Simulation summary

r²SCAN with HSE06 band edges gives an As_Si center in hexagonal CrSi2 (at the chemical potential limit most favorable to the defect) a formation energy at the VBM for charge state +1 of 1.11 eV and a formation energy at the VBM for charge state 0 of 2.13 eV.
DFT-HSE06 gives ordered Mg0.5Cd0.5Te0.75Se0.25(100) surface (space group C2, No. 5) (terminated by Cd (out of MgCd), with 2 Te, MgCd and TeSe beneath, from the bulk band edges) an ionization energy of 5.90 eV.